DFT results

PBE predicts that ScInAlN₃ [C2/m] has an energy relative to the Imm2 order of -9.662 meV/atom.

PBE+D3(BJ) predicts that Ga₂AlN₃ [Cm] (remark: doubtful: it includes the strain energy of another functional's geometry) has an energy relative to the Imm2 order of 3.058 meV/atom.

TPSS predicts that GeSc₂Se₂Te₂ [P1] (remark: doubtful: it includes the strain energy of another functional's geometry) has an energy relative to the Imm2 order of 28.92 meV/atom.

MACE-MPA-0 (machine-learned potential) predicts that PbCd₂S₃ [Cc] (P1 order) has an energy relative to the Imm2 order of -1.223 meV/atom.